Computed values

Crystal	Symmetry	Functional	Result
Ba4MgSb3O12	Im-3m	r²SCAN	ε2 at 3 eV excluding the intraband (Drude) term 0.02; ε2 at 5 eV excluding the intraband (Drude) term 1.5
CsSm₂Ag₃Te₅	No. 63	r2SCAN+rVV10	closest Ag–Te contact distance 2.77 Å; closest Sm–Te contact distance 3.10 Å; closest Cs–Te contact distance 3.78 Å